DFT results

According to HSE06 with spin-orbit coupling where it matters, over all directions, ZnSi7P2 in P-4m2 has an electron effective mass of 0.34 m_e.

At the HSE06 with spin-orbit coupling where it matters, over all directions level, KPt2S3 in R-3m shows an electron effective mass of 0.49 m_e.

According to HSE06 with spin-orbit coupling where it matters, over all directions, As2Se3 in C2/m (carriers: electrons) has an electron effective mass of 0.18 m_e. Measurements on As2Se3 (phase not stated) find an electron mass of 0.36 m_e.

At the r2SCAN, without spin-orbit coupling, over all directions level, MgSeO4 in Cmcm shows an electron effective mass of 0.52 m_e.

At the HSE06 with spin-orbit coupling where it matters level, CaPbSe2 in I41/amd (carriers: both) shows an electron effective mass of 0.23 m_e.

According to r2SCAN, without spin-orbit coupling, over all directions, Zn2GaPN4 in Pmn21 has an electron effective mass of 0.31 m_e.

At the r2SCAN, without spin-orbit coupling, over all directions level, MgZn4O5 in P21 shows an electron effective mass of 0.26 m_e.

At the HSE06 with spin-orbit coupling where it matters, over all directions level, ZnMoN2 in P63mc shows an electron effective mass of 0.58 m_e.

According to r2SCAN+rVV10, without spin-orbit coupling, over all directions, SnP2Se3S3 in R3 has an electron effective mass of 0.35 m_e.

According to HSE06 with spin-orbit coupling where it matters, over all directions, HgGa2Si6S2 in P-3m1 has an electron effective mass of 0.33 m_e.

At the HSE06 with spin-orbit coupling where it matters, over all directions level, InAsSe3 in P3m1 shows an electron effective mass of 0.21 m_e.